r2SCAN meta-GGA predicts that a substitutional S impurity at the O site (SO) in orthorhombic ZrPbO3 (4f site, 2-fold Zr coordination, mean distance 2.05 Å) has a dNN(S–O) at q = +6 of 1.54 Å, a sulfur displacement from the lattice site in the +6 charge state of 2.05 Å, a dNN(S–Zr) at q = 0 of 2.45 Å, a sulfur displacement from the lattice site in the 0 charge state of 0.04 Å, a dNN(S–Zr) at q = -2 of 2.47 Å and a sulfur displacement from the lattice site in the -2 charge state of 0.18 Å.